crystal & theory & remark & Mo-C separation at the saddle point for the dissociating bond [Å] & net QTAIM charge on the adsorbate in the transition state [e] & ZPE difference between transition state and initial state [eV] \\
\hline
reaction MoH(EtCp)* → MoH* + (EtCp)* on Mo(110) & rev-vdW-DF2 & the saddle has no imaginary mode on a rigid slab & 3.32 & -1.42 & 0.03 \\